Computed values

Q: What does RPBE give for Sn diffusion along the symmetrical [11̄0] tilt boundary (Σ = 3, (111) boundary plane) in face-centred cubic Rh (remark: the same calculation in r2SCAN missed its lab check)?
A: The segregation energy relative to the most stable site in bulk Rh (negative = favourable) is -0.03 eV.